First-principles data

r²SCAN+rVV10 run on adsorbed InBr3 on alpha-cristobalite SiO2(101), 4.9 single SiOH/nm², molecular adsorbate, areal density 0.61 nm⁻² finished: shortest bond from adsorbate In to surface O = 2.23 Å, shortest hydrogen bond (O-H···Br, from the surface's H to the acceptor) = 2.42 Å, largest change in Br-In bond length on adsorption = 0.050 Å